Calculated properties

When the (100) surface of Sc3AlN (space group Pm-3m) is calculated with the study of adsorption in BEEF-vdW (on RPBE's structures), the BEEF-vdW error estimate for E_ads(O) is 0.44 eV.
When Li2Mo3S4 (space group P1) is calculated with HSE06, with r2SCAN's spin-orbit correction, the calculated energy gap of the cell's light-absorbing material is 2.16 eV.
We ran r2SCAN+U on V2Y2O7 (space group No. 2) and found that its density ρ is 4.07 g cm⁻³ and its energy relative to competing phases is 79 meV per atom.
When PdHfAs(10-12) surface (space group No. 189) is calculated with r2SCAN meta-GGA, the surface energy per unit area is 1.1 J/m2.